bare (100) surface of TiN, ordered monolayer of the alcohol C18H38O (R-OH → RO* + ½ H2, R = octadecyl), 4.48 molecules per nm², 2 per cell | rev-vdW-DF2 | number of gauche defects in the chains: 0 per cell | average number of bonds anchoring the adsorbate to the surface: 1 per molecule | average O–Ti bond length (molecule–surface): 1.83 angstrom
bare wurtzite ZnO(10-10), ordered monolayer of the thiol C11H22S (R-SH → RS* + H*, R = undec-10-enyl, H* on a surface anion), 2.98 molecules per nm², 1 per cell | rev-vdW-DF2 | number of gauche defects in the chains: 0 per cell | average number of bonds anchoring the adsorbate to the surface: 2 per molecule | average S–Zn bond length (molecule–surface): 2.42 angstrom
bare (100) surface of MgO, ordered monolayer of the amine C12H27N (R-NH2 → RNH2*, R = dodecyl), 4.55 molecules per nm², 2 per cell | rev-vdW-DF2 | number of gauche defects in the chains: 0 per cell | average number of bonds anchoring the adsorbate to the surface: 1 per molecule | average N–Mg bond length (molecule–surface): 2.37 angstrom
rutile SnO2, clean (110) surface, ordered monolayer of the phosphonic acid C11H23O3P (R-PO(OH)2 → RPO3H* + H*, R = undec-10-enyl, H* on a surface anion), 2.33 molecules per nm², 1 per cell | rev-vdW-DF2 (remark: sensitive to the slab's thickness; protons moved, so the layer isn't quite the equation's product) | number of gauche defects in the chains: 0 per cell | average number of bonds anchoring the adsorbate to the surface: 2 per molecule | average O–Sn bond length (molecule–surface): 2.06 angstrom
Si(111), with one OH on each top Si atom, ordered monolayer of the silanetriol C10H7F17O3Si (O-H* + R-Si(OH)3 → O-Si(OH)2R* + H2O, R = 1H,1H,2H,2H-perfluorodecyl), 2.23 molecules per nm², 2 per cell | rev-vdW-DF2 (remark: the silanes aren't cross-linked) | number of gauche defects in the chains: 0 per cell | average number of bonds anchoring the adsorbate to the surface: 1 per molecule | average Si–O bond length (molecule–surface): 1.64 angstrom
bare (100) surface of ZrN, ordered monolayer of the thiol C8H18S (R-SH → RS* + ½ H2, R = octyl), 3.82 molecules per nm², 2 per cell | rev-vdW-DF2 | number of gauche defects in the chains: 0 per cell | average number of bonds anchoring the adsorbate to the surface: 2 per molecule | average S–Zr bond length (molecule–surface): 2.74 angstrom
bare CoSi2(111), ending in a Si-Co-Si trilayer, ordered monolayer of the amine C4H11N (R-NH2 → RNH2*, R = butyl), 3.28 molecules per nm², 2 per cell | rev-vdW-DF2 (remark: not every molecule is bonded to the surface) | number of gauche defects in the chains: 0 per cell | average number of bonds anchoring the adsorbate to the surface: 0.5 per molecule | d(N_mol–Si_surf): 1.93 angstrom
pristine Pt(111), ordered monolayer of the carboxylic acid C9H18O2 (R-COOH → RCOO* + ½ H2, R = octyl), 3.75 molecules per nm², 1 per cell | rev-vdW-DF2 | number of gauche defects in the chains: 0 per cell | average number of bonds anchoring the adsorbate to the surface: 2 per molecule | average O–Pt bond length (molecule–surface): 2.12 angstrom
pristine Nb(110), ordered monolayer of the thiol C12H26S (R-SH → RS* + ½ H2, R = dodecyl), 3.72 molecules per nm², 2 per cell | rev-vdW-DF2 | number of gauche defects in the chains: 0 per cell | average number of bonds anchoring the adsorbate to the surface: 4 per molecule | average S–Nb bond length (molecule–surface): 2.60 angstrom
bare Co(0001), ordered monolayer of the carboxylic acid C11H5F17O2 (R-COOH → RCOO* + ½ H2, R = 1H,1H,2H,2H-perfluorodecyl), 3.17 molecules per nm², 1 per cell | rev-vdW-DF2 | number of gauche defects in the chains: 0 per cell | average number of bonds anchoring the adsorbate to the surface: 2 per molecule | average O–Co bond length (molecule–surface): 1.98 angstrom
fully OH-capped 4H-SiC(0001) surface, one OH per topmost Si, ordered monolayer of the aminosilane C8H21NSi (O-H* + R-SiMe2(NMe2) → O-SiMe2R* + HNMe2, R = butyl), 2.44 molecules per nm², 1 per cell | rev-vdW-DF2 (remark: on the hexagonally stacked one of this polytype's two terraces) | number of gauche defects in the chains: 1 per cell | average number of bonds anchoring the adsorbate to the surface: 1 per molecule | d(Si_mol–O_surf): 1.68 angstrom
pristine Ir(111), ordered monolayer of the carboxylic acid C5H10O2 (R-COOH → RCOO* + ½ H2, R = butyl), 3.93 molecules per nm², 1 per cell | rev-vdW-DF2 | number of gauche defects in the chains: 0 per cell | average number of bonds anchoring the adsorbate to the surface: 2 per molecule | average O–Ir bond length (molecule–surface): 2.12 angstrom
pristine Au(111), ordered monolayer of the amine C4H11N (R-NH2 → RNH2*, R = butyl), 4.58 molecules per nm², 1 per cell | rev-vdW-DF2 (remark: without the herringbone reconstruction) | number of gauche defects in the chains: 0 per cell | average number of bonds anchoring the adsorbate to the surface: 1 per molecule | d(N_mol–Au_surf): 2.46 angstrom
pristine Ta(110), ordered monolayer of the carboxylic acid C12H24O2 (R-COOH → RCOO* + ½ H2, R = undecyl), 5.21 molecules per nm², 2 per cell | rev-vdW-DF2 (remark: a carboxylate has bent over, and binds through its carbon too) | number of gauche defects in the chains: 0 per cell | average number of bonds anchoring the adsorbate to the surface: 8 per molecule | average O–Ta bond length (molecule–surface): 2.25 angstrom | average C–Ta bond length (molecule–surface): 2.54 angstrom
(0001) face of α-quartz (SiO2) carrying 9.7 geminal silanol groups per square nanometre, ordered monolayer of the aminosilane C10H16F9NSi (O-H* + R-SiMe2(NMe2) → O-SiMe2R* + HNMe2, R = 1H,1H,2H,2H-perfluorohexyl), 1.95 molecules per nm², 2 per cell | rev-vdW-DF2 | number of gauche defects in the chains: 0 per cell | average number of bonds anchoring the adsorbate to the surface: 1 per molecule | average Si–O bond length (molecule–surface): 1.71 angstrom
pristine (101) face of TiO2 in the anatase structure, ordered monolayer of the carboxylic acid C12H24O3 (R-COOH → RCOO* + H*, R = 11-hydroxyundecyl, H* on a surface anion), 3.45 molecules per nm², 2 per cell | rev-vdW-DF2 | number of gauche defects in the chains: 0 per cell | average number of bonds anchoring the adsorbate to the surface: 1.5 per molecule | average O–Ti bond length (molecule–surface): 2.04 angstrom
H-terminated Ge(111) (one H per surface Ge atom), ordered monolayer of the alkyne C6H10 (Ge-H* + R-C≡CH → Ge-CH=CHR*, R = butyl), 4.81 molecules per nm², 2 per cell | rev-vdW-DF2 | number of gauche defects in the chains: 0 per cell | average number of bonds anchoring the adsorbate to the surface: 1 per molecule | average C–Ge bond length (molecule–surface): 1.96 angstrom
bare (10-10) surface of GaN, ordered monolayer of the carboxylic acid C13H26O2 (R-COOH → RCOO* + H*, R = dodecyl, H* on a surface anion), 2.43 molecules per nm², 2 per cell | rev-vdW-DF2 | number of gauche defects in the chains: 0 per cell | average number of bonds anchoring the adsorbate to the surface: 2 per molecule | average O–Ga bond length (molecule–surface): 1.99 angstrom
bare AlN(10-10), ordered monolayer of the phosphonic acid C12H24F3O3P (R-PO(OH)2 → RPO3H* + H*, R = 12,12,12-trifluorododecyl, H* on a surface anion), 2.59 molecules per nm², 2 per cell | rev-vdW-DF2 (remark: protons moved, so the layer isn't quite the equation's product) | number of gauche defects in the chains: 0 per cell | average number of bonds anchoring the adsorbate to the surface: 2 per molecule | average O–Al bond length (molecule–surface): 1.75 angstrom
bare RuAl(110), ordered monolayer of the thiol C11H22S (R-SH → RS* + ½ H2, R = undec-10-enyl), 3.19 molecules per nm², 2 per cell | rev-vdW-DF2 (remark: r2SCAN+rVV10's magnetism here may be an artefact) | number of gauche defects in the chains: 0 per cell | average number of bonds anchoring the adsorbate to the surface: 2 per molecule | average S–Ru bond length (molecule–surface): 2.33 angstrom
bare (110) surface of RuO2, ordered monolayer of the phosphonic acid C4H11O3P (R-PO(OH)2 → RPO3H* + H*, R = butyl, H* on a surface anion), 2.55 molecules per nm², 1 per cell | rev-vdW-DF2 (remark: r2SCAN+rVV10's magnetism here may be an artefact; without spin, though the layer may be magnetic) | number of gauche defects in the chains: 0 per cell | average number of bonds anchoring the adsorbate to the surface: 2 per molecule | average O–Ru bond length (molecule–surface): 2.09 angstrom
pristine Ni(111), ordered monolayer of the alcohol C8H18O (R-OH → RO* + ½ H2, R = octyl), 5.5 molecules per nm², 2 per cell | rev-vdW-DF2 | number of gauche defects in the chains: 0 per cell | average number of bonds anchoring the adsorbate to the surface: 3 per molecule | average O–Ni bond length (molecule–surface): 1.98 angstrom
theta-TaN(0001) terminated by Ta, ordered monolayer of the carboxylic acid C5H10O2 (R-COOH → RCOO* + ½ H2, R = butyl), 3.84 molecules per nm², 2 per cell | rev-vdW-DF2 (remark: a carboxylate has bent over, and binds through its carbon too) | number of gauche defects in the chains: 0 per cell | average number of bonds anchoring the adsorbate to the surface: 9 per molecule | average O–Ta bond length (molecule–surface): 2.26 angstrom | average C–Ta bond length (molecule–surface): 2.48 angstrom
pristine Al(111), ordered monolayer of the alkyne C12H5F17 (R-C≡CH → RCC* + ½ H2, R = 1H,1H,2H,2H-perfluorodecyl), 2.42 molecules per nm², 1 per cell | rev-vdW-DF2 | number of gauche defects in the chains: 0 per cell | average number of bonds anchoring the adsorbate to the surface: 2 per molecule | average C–Al bond length (molecule–surface): 2.15 angstrom